| Crystal | Space group | Case | Theory | Remark | Result |
|---|---|---|---|---|---|
| low-density a-InGaZnO4 (ρ = 5.53 g/cm³) | - | O atom (bonded to 3 In; 3.07 Å from the defect) at an O vacancy (charge +2; the missing O was bonded to 2 In and 2 Zn; nearest metals In at 2.0 Å, Zn at 2.5 Å, In at 2.6 Å, Zn at 3.1 Å and Zn at 3.3 Å) | HSE06 on r2SCAN geometries | such values missed their lab check; a learned potential made the glass; includes a lasting rearrangement of the glass | quadrupole coupling C_Q of ¹⁷O 5.23 MHz |
| a-In–Ga–Zn–O with cation ratio In:Ga:Zn = 4:2:3 | - | O atom (bonded to 3 In and 1 Zn at 2.00 to 2.26 Å), defect-free quenched configuration #4 | r2SCAN with semicore states | such values missed their lab check; a learned potential made the glass | quadrupole coupling C_Q of ¹⁷O -3.39 MHz |
| H-covered Si(001)-2×1 with unrebonded SB steps | - | reaction Si3H8(g) + H* → Si2H5* + SiH4(g) (exchange with a surface group; the molecule's Si atom gives one of its own H atoms to the leaving group, and takes the surface's) at a surface Si atom at a step's edge, periodic surface cell, 4.73 nm² | HSE06-D3(BJ)//r2SCAN+rVV10 | not checked against measurements | activation barrier (from the adsorbed state) 1.59 eV; transition-state energy (relative to the separated reactants) 1.02 eV; reverse barrier (from the adsorbed products) 1.65 eV; overall barrier (largest rise from any state to a later one, desorption included) 1.59 eV |
| dried amorphous SiO2 substrate with exposed, strained silicon sites and 1.4 × 10¹⁴ free OH groups per cm² | - | C atom (bonded to 3 H and Si; C-Si 1.85 Å) of intact adsorbed SiMe3(NHSiMe3), areal coverage of 0.69 per square nanometer | r2SCAN ΔSCF on r2SCAN+rVV10 geometries | its lab check passed, but had no case like this; one small patch, and a learned potential made the glass; the surface is metastable, as it has a lower form | core-level C 1s binding energy (from the vacuum level of the adsorbate-free surface, calibrated to one measured line) 289.87 eV |
| aqueous conversion of [In(NH3)3(OH)(H2O)2]²⁺ (octahedral, singlet) to [In(NH3)3(OH)(H2O)]²⁺ (trigonal bipyramidal, singlet) | - | liquid water as the balancing species | r2SCAN-D4/SMD//B3LYP-D4 with no outer waters | not checked against measurements | standard Gibbs energy change at 25 °C 16.3 kJ/mol |
| Cu | Fm-3m | C in an interstitial position, C in its ground-state site, adjacent to 6 Cu, carbon reference state: diamond | PBEsol on rescaled r2SCAN geometries | the same calculation in r2SCAN missed its lab check on heats of solution | solution energy (without zero-point energy) 2.63 eV |
| the reaction SiH2F* → SiHF* + H* on Mo(111) | - | - | rev-vdW-DF2 | this method missed its lab check | activation barrier from the adsorbed reactant 0.29 eV |
| monoclinic HfO2 | P2_1/c | vacancy–Mg defect pair (v_O–Mg_Hf), charge +1, spin 1/2, on the O site with 3 Hf at a mean 2.08 Å, about C1 symmetry, nucleus: Hf with 7 O at 2.02 to 2.24 Å, 2.18 Å from the atom with the most spin | DFT-HSE06 | this charge is never the stable one; the isotropic part lacks core polarization | principal ¹⁷⁷Hf hyperfine value (smallest in size) -15.4 MHz; principal ¹⁷⁷Hf hyperfine value (middle in size) -15.9 MHz; principal ¹⁷⁷Hf hyperfine value (largest in size) -17.6 MHz |
| Ge(100)-(2×1), with one H on each dimer atom | - | reaction SiH4 → SiH3* + H*, 1.28 nm² cell | HSE06-D3(BJ)//r2SCAN+rVV10 | not checked against measurements | reaction energy (from the separated reactants to the adsorbed products) -0.27 eV |
| gas-phase DI process e⁻ + AsH2(OH) → 2e⁻ + AsH2⁺ + OH | - | - | CCSD(T)//ωB97X-D3(BJ) | not checked against measurements | thermochemical threshold energy at 0 K 12.62 eV |
| bare Ru(0001) | - | C atom (in C2H5N; bonded to 3 H and N) of the adsorbed product of the step NMe2* → MeN=CH2* + H* (earlier: NMe2 is adsorbed alone), coverage 0.99 per nm² | RPBE ΔSCF on r2SCAN+rVV10 geometries | its lab check passed, but had no case like this; the product may have lower forms | core-level C 1s binding energy (from the Fermi level, calibrated to one measured line) 284.96 eV |
| wet-etch step in which aqueous HF and H3O⁺ together break the Si-N bond of SiH2(NH2)-NHSiH3 (a cluster representing high-hydrogen-content nitride or polysilazane) | - | with 3 extra water molecules treated explicitly, 1 mol L⁻¹ preassembled etchant, via an associative pathway | ωB97M-V/SMD//B3LYP-D4 | this method missed its lab check | Gibbs energy of the fourth intermediate relative to the separated reactants (adduct, 25 °C) -84.1 kJ/mol; Gibbs energy of the product complex relative to the separated reactants (25 °C) -113.8 kJ/mol |
| a-Al2O3 with an OH site density of 7.2 sites/nm² | - | reaction O-H* + MoCp2H2 → O-MoH2(C5H5)* + CpH (MoCp2H2 = bis(cyclopentadienyl)dihydridomolybdenum), simulation cell cross-section 1.11 nm² | ωB97M-V//r2SCAN+rVV10 | r2SCAN+rVV10 missed its lab check on barriers; one patch of a glass that a learned potential made; the slab has a lower form | activation barrier (from the adsorbed state) 2.16 eV; transition-state energy (relative to the separated reactants) 0.93 eV |
| reaction Ti(N(CH3)2)(Cp)* → Ti(N(CH3)2)* + (Cp)* on Si/Ti-terminated C54-TiSi2(131) (axes a < b < c) | - | - | optB88-vdW//rev-vdW-DF2 | the same calculation in rev-vdW-DF2 missed its lab check; a much lower path may exist; the saddle is mainly another motion than the bond's breaking | activation barrier from the adsorbed reactant 2.13 eV |
| Cl-adatom defect on free-standing monolayer SnSe in the puckered phase | - | - | r2SCAN+rVV10 | one charge is never the lowest in HSE06 (negative U); such values missed their lab check | transition level above valence band (+1/0) 0.20 eV; transition level below conduction band (+1/0) 1.19 eV; transition level relative to the vacuum level (+1/0) -4.45 eV; transition level above valence band (0/-1) 0.36 eV; transition level below conduction band (0/-1) 1.03 eV; transition level relative to the vacuum level (0/-1) -4.30 eV |